Simulation summary

crystal  case  functional  remark  result
α-In2Se3-type In2S3 bilayer with AcBbA BcCaB stacking and the fourfold-coordinated cations of both layers next to the interface  at -2% biaxial strain, sites lettered from the bottom, anions in capitals  optB86b-vdW  not checked against measurements; a layer's own planes slip at some shifts, so it may keep its form only by symmetry  calculated electronic band gap 0.96 eV
Br-substituted 2H-MoS2 (P63/mmc, 1% of S replaced, N_Br = 3.7×10²⁰ cm⁻³)  bulk layered crystal, periodic array of neutral dopants, at the undoped r2SCAN+rVV10 lattice, site symmetry m, no spin-orbit coupling  LAK on r2SCAN+rVV10 geometries  not checked against measurements; another form is close in energy, and other methods may prefer it  energy shift upon doping of the lowest majority-spin level of the split conduction band minimum -0.453 eV; spectral weight of the lowest CBM-derived majority-spin level 7 %; dopant-induced energy shift of the second-lowest level arising from conduction-band-edge splitting in the majority-spin channel -0.054 eV; w_2 of the split conduction band minimum (majority spin) 29 %; majority-spin doping-induced shift of the third-lowest split conduction band edge level 0.003 eV; share of spectral weight in the third-lowest sublevel of the split CBM, majority spin 54 %
SiO2 (amorphous, surface OH: 4.1 nm⁻²)  band of the bend of OH bonded to Mo and Si (one mode per cell) at the reacting site before the step O-H* + O-MoOCl3* → (O)2MoOCl2* + HCl (earlier: MoOCl4 binds at O-H and loses Cl as HCl), 1.5 nm² cell  GGA-PBEsol  not checked against measurements; one small patch, and a learned potential made the glass  infrared intensity I_⊥ (per cell, field perpendicular to the surface plane) 32 km/mol
bare Pt(111)  C atom (in C9H15Pt; bonded to 2 H and C, and to Pt of the surface) of the adsorbed product of the step Pt(MeCp)Me3 → C9H15Pt* + H* (Pt(MeCp)Me3 dissociates at a C-H bond of the ring's methyl), coverage 0.94 per nm²  r2SCAN on r2SCAN+rVV10 geometries  the program warned about the relaxation's electronic state; the product may have lower forms  net Bader charge of the carbon atom in the ground state -0.01 e; Bader atomic charge q(C) in the core-hole final state, hole charge counted -1.07 e; number of electrons gained by the adsorbate on core-hole formation from Bader analysis, which overestimates the charge transfer 0.84
bare (010) β-Ga2O3  surface Ga atom (bonded to 3 O, and to Cl of the adsorbate; 0.1 Å below the adsorbate-free surface's top heavy atom; one of 4 alike) beside reacted SiCl4 (split into Cl2Si (on O) and 2 × Cl (on Ga)), coverage 0.73 per nm²  r2SCAN ΔSCF on r2SCAN+rVV10 geometries  its lab check passed, but had no case like this; the surface is metastable, as it has a lower form; its calibration, in a metal, may not carry over; other products may be lower  Ga 2p3/2 core ionization energy (relative to the vacuum level of the surface with no adsorbate, calibrated using one experimental peak) 1123.52 eV
amorphous In-Ga oxide (In:Ga = 1:5)  Ga atom (neighbours O at 1.90, 1.91, 1.92, 1.93 and 1.96 Å; nearest metal Ga at 2.89 Å), defect-free, quenched sample 8  LAK ΔSCF on r2SCAN geometries  not checked against measurements; a learned potential made the glass  Ga 2p core-level binding energy shift relative to the Ga average in the defect-free film -0.25 eV
theta-Al2O3  H–vacancy complex (H_i–V_Al), charge +1, spin 3/2, on the Al site with 4 O at a mean 1.77 Å, about Cs symmetry, nucleus: O with 3 Al at 1.75 to 1.85 Å, 2.65 Å from the atom with the most spin, mean of 2 alike  PBEsol on HSE06 geometries  -  ¹⁷O A_iso -2.26 MHz; A_dip(¹⁷O) (A∥ = A_iso + 2A_dip) -3.14 MHz; oxygen-17 quadrupole coupling constant (QCC) 3.05 MHz; site spin magnetisation (Voronoi-cell integration) 0.058 electrons
reaction Rh(acac)(cod)* → Rh(acac)* + cod* on Rh(111) precovered with 0.6 acac per nm²  1.57 nm² cell, acac: acetylacetonate, cod: 1,5-cyclooctadiene  r2SCAN+rVV10//rev-vdW-DF2  the same calculation in rev-vdW-DF2 missed its lab check on clean surfaces' barriers; DFT didn't follow the whole path; the slab's lower magnetic state isn't used  forward barrier E_a,fwd, referenced to the adsorbed reactant 1.97 eV; saddle-point energy with respect to the gaseous reactant -1.37 eV